Simulation summary

Within detailed balance with unit sticking on optB88-vdW//rev-vdW-DF2, CH3CH2CH2CH3 adsorbed on Si-terminated C49-TiSi2(021) (axes a < c < b) (remark: the same calculation in rev-vdW-DF2 missed its lab check on binding energies) is found to have a log10(kd/s⁻¹) for desorption at 200 °C of 11.1, a log10(kd/s⁻¹) for desorption at 300 °C of 11.8 and a log10(kd/s⁻¹) for desorption at 400 °C of 12.2. MoF5 adspecies on the Si termination of Mo3Si(110) was studied in detailed balance with unit sticking on rev-vdW-DF2 (remark: this method missed its lab check on binding energies; some starts fell apart, so it may be short-lived), where its log10(kd/s⁻¹) for desorption at 200 °C equals -10.7, its log10(kd/s⁻¹) for desorption at 300 °C equals -5.5 and its log10(kd/s⁻¹) for desorption at 400 °C equals -1.9. Within detailed balance with unit sticking on rev-vdW-DF2, SiH3CH3 on tetragonal WSi2(112) with Si termination (remark: this method missed its lab check on binding energies) is found to have a log10(kd/s⁻¹) for desorption at 200 °C of 11.8, a log10(kd/s⁻¹) for desorption at 300 °C of 12.2 and a log10(kd/s⁻¹) for desorption at 400 °C of 12.4. SiH3I adsorbed on Ru/Si-terminated CsCl-type RuSi(110) was studied in detailed balance with unit sticking on optB88-vdW//rev-vdW-DF2 (remark: the same calculation in rev-vdW-DF2 missed its lab check on binding energies; a pose with a barely broken bond is lower; some starts fell apart, so it may be short-lived), where its log10(kd/s⁻¹) for desorption at 200 °C equals 0.1, its log10(kd/s⁻¹) for desorption at 300 °C equals 3.0 and its log10(kd/s⁻¹) for desorption at 400 °C equals 5.0. Within detailed balance with unit sticking on r2SCAN+rVV10//rev-vdW-DF2, CH3CH(CH3)CH3 adsorbed on the N/Ti-terminated TiN(100) surface (remark: the same calculation in rev-vdW-DF2 missed its lab check on binding energies) is found to have a log10(kd/s⁻¹) for desorption at 200 °C of 10.4, a log10(kd/s⁻¹) for desorption at 300 °C of 11.2 and a log10(kd/s⁻¹) for desorption at 400 °C of 11.7. Within detailed balance with unit sticking on r2SCAN+rVV10//rev-vdW-DF2, SiH4 adsorbed on the Ni/Si-terminated NiSi(111) surface (remark: the same calculation in rev-vdW-DF2 missed its lab check on binding energies) is found to have a log10(kd/s⁻¹) for desorption at 200 °C of 11.2, a log10(kd/s⁻¹) for desorption at 300 °C of 11.5 and a log10(kd/s⁻¹) for desorption at 400 °C of 11.7. Within detailed balance with unit sticking on rev-vdW-DF2, CH3CH2CHCH2 on the (110) surface of molybdenum (remark: this method missed its lab check on binding energies) is found to have a log10(kd/s⁻¹) for desorption at 200 °C of -2.2, a log10(kd/s⁻¹) for desorption at 300 °C of 1.3 and a log10(kd/s⁻¹) for desorption at 400 °C of 3.8. Within detailed balance with unit sticking on rev-vdW-DF2, Al(C2H5)Cl2 adsorbed on Al-terminated γ-TiAl(110) (remark: this method missed its lab check on binding energies) is found to have a log10(kd/s⁻¹) for desorption at 200 °C of -1.1, a log10(kd/s⁻¹) for desorption at 300 °C of 2.1 and a log10(kd/s⁻¹) for desorption at 400 °C of 4.3. Si-terminated hexagonal MoSi2(10-11) with adsorbed SiBrI3 was studied in detailed balance with unit sticking on rev-vdW-DF2 (remark: this method missed its lab check on binding energies), where its log10(kd/s⁻¹) for desorption at 200 °C equals 10.5, its log10(kd/s⁻¹) for desorption at 300 °C equals 11.6 and its log10(kd/s⁻¹) for desorption at 400 °C equals 12.4. CH3 on the (110) surface of tungsten was studied in detailed balance with unit sticking on RPBE//rev-vdW-DF2 (remark: the same calculation in rev-vdW-DF2 missed its lab check on binding energies), where its log10(kd/s⁻¹) for desorption at 200 °C equals -4.8, its log10(kd/s⁻¹) for desorption at 300 °C equals -1.1 and its log10(kd/s⁻¹) for desorption at 400 °C equals 1.5. AlCl3 adsorbed on the Al/Rh-terminated RhAl(110) surface was studied in detailed balance with unit sticking on optB88-vdW//rev-vdW-DF2 (remark: the same calculation in rev-vdW-DF2 missed its lab check on binding energies), where its log10(kd/s⁻¹) for desorption at 200 °C equals -3.5, its log10(kd/s⁻¹) for desorption at 300 °C equals -0.1 and its log10(kd/s⁻¹) for desorption at 400 °C equals 2.2. SiCl4 adsorbed on the Si/Ti-terminated Ti5Si3(0001) surface was studied in detailed balance with unit sticking on r2SCAN+rVV10//rev-vdW-DF2 (remark: the same calculation in rev-vdW-DF2 missed its lab check on binding energies; run without spin, with rev-vdW-DF2's change with spin added; the program warned about an electronic state; some starts fell apart, so it may be short-lived), where its log10(kd/s⁻¹) for desorption at 200 °C equals -7.9, its log10(kd/s⁻¹) for desorption at 300 °C equals -3.8 and its log10(kd/s⁻¹) for desorption at 400 °C equals -0.9. AlBr2I adspecies on the Al termination of Al3Ta(110) was studied in detailed balance with unit sticking on r2SCAN+rVV10//rev-vdW-DF2 (remark: the same calculation in rev-vdW-DF2 missed its lab check on binding energies), where its log10(kd/s⁻¹) for desorption at 200 °C equals -9.7, its log10(kd/s⁻¹) for desorption at 300 °C equals -5.0 and its log10(kd/s⁻¹) for desorption at 400 °C equals -1.8. C2H2 on the (211) surface of rhodium was studied in detailed balance with unit sticking on optB88-vdW//rev-vdW-DF2 (remark: the same calculation in rev-vdW-DF2 missed its lab check on binding energies), where its log10(kd/s⁻¹) for desorption at 200 °C equals -14.2, its log10(kd/s⁻¹) for desorption at 300 °C equals -8.7 and its log10(kd/s⁻¹) for desorption at 400 °C equals -4.9. Within detailed balance with unit sticking on rev-vdW-DF2, Al(N(CH3)2)2(acac) adsorbed on Al-terminated RuAl(100) (acac: acetylacetonate) (remark: this method missed its lab check on binding energies) is found to have a log10(kd/s⁻¹) for desorption at 200 °C of -13.9, a log10(kd/s⁻¹) for desorption at 300 °C of -7.7 and a log10(kd/s⁻¹) for desorption at 400 °C of -3.4. Si3H8 adspecies on the Si-terminated (011) surface of IrSi (cell axes b < a < c) was studied in detailed balance with unit sticking on rev-vdW-DF2 (remark: this method missed its lab check on binding energies; some starts fell apart, so it may be short-lived), where its log10(kd/s⁻¹) for desorption at 200 °C equals 10.8, its log10(kd/s⁻¹) for desorption at 300 °C equals 11.8 and its log10(kd/s⁻¹) for desorption at 400 °C equals 12.4. Within detailed balance with unit sticking on rev-vdW-DF2, Ir(CH2CHCH2)(CO)3 adsorbed on the Al/Ir-terminated IrAl(110) surface (remark: this method missed its lab check on binding energies; some starts fell apart, so it may be short-lived) is found to have a log10(kd/s⁻¹) for desorption at 200 °C of -17.9, a log10(kd/s⁻¹) for desorption at 300 °C of -11.3 and a log10(kd/s⁻¹) for desorption at 400 °C of -6.7. Within detailed balance with unit sticking on RPBE//rev-vdW-DF2, SiCl2 on the (0001) surface of ruthenium (remark: the same calculation in rev-vdW-DF2 missed its lab check on binding energies) is found to have a log10(kd/s⁻¹) for desorption at 200 °C of -8.7, a log10(kd/s⁻¹) for desorption at 300 °C of -4.3 and a log10(kd/s⁻¹) for desorption at 400 °C of -1.3. CH3I on the (0001) surface of cobalt was studied in detailed balance with unit sticking on rev-vdW-DF2 (remark: this method missed its lab check on binding energies), where its log10(kd/s⁻¹) for desorption at 200 °C equals 5.4, its log10(kd/s⁻¹) for desorption at 300 °C equals 7.0 and its log10(kd/s⁻¹) for desorption at 400 °C equals 8.1. ScI3 adsorbed on the Al/Sc-terminated Al3Sc(111) surface was studied in detailed balance with unit sticking on RPBE//rev-vdW-DF2 (remark: the same calculation in rev-vdW-DF2 missed its lab check on binding energies), where its log10(kd/s⁻¹) for desorption at 200 °C equals -4.9, its log10(kd/s⁻¹) for desorption at 300 °C equals -1.0 and its log10(kd/s⁻¹) for desorption at 400 °C equals 1.7. Within detailed balance with unit sticking on r2SCAN+rVV10//rev-vdW-DF2, tmeda adsorbed on Co/Si-terminated CoSi(100) (tmeda: tetramethylethylenediamine) (remark: the same calculation in rev-vdW-DF2 missed its lab check on binding energies; the slab's lower magnetic state isn't used) is found to have a log10(kd/s⁻¹) for desorption at 200 °C of -3.5, a log10(kd/s⁻¹) for desorption at 300 °C of 0.5 and a log10(kd/s⁻¹) for desorption at 400 °C of 3.3. Within detailed balance with unit sticking on RPBE//rev-vdW-DF2, SiH3N(CH3)2 on δ-Ni2Si(100), Ni-terminated, in the b < a < c axis setting (remark: the same calculation in rev-vdW-DF2 missed its lab check on binding energies; some starts fell apart, so it may be short-lived) is found to have a log10(kd/s⁻¹) for desorption at 200 °C of 7.2, a log10(kd/s⁻¹) for desorption at 300 °C of 9.2 and a log10(kd/s⁻¹) for desorption at 400 °C of 10.6. Within detailed balance with unit sticking on rev-vdW-DF2, CF4 on the (211) surface of iridium (remark: this method missed its lab check on binding energies) is found to have a log10(kd/s⁻¹) for desorption at 200 °C of 13.1, a log10(kd/s⁻¹) for desorption at 300 °C of 13.3 and a log10(kd/s⁻¹) for desorption at 400 °C of 13.3. Ni(111) with adsorbed BH2OC(CH3)(CHC(CH3)(O)) was studied in detailed balance with unit sticking on r2SCAN+rVV10//rev-vdW-DF2 (remark: the same calculation in rev-vdW-DF2 missed its lab check on binding energies), where its log10(kd/s⁻¹) for desorption at 200 °C equals -3.5, its log10(kd/s⁻¹) for desorption at 300 °C equals 0.5 and its log10(kd/s⁻¹) for desorption at 400 °C equals 3.2.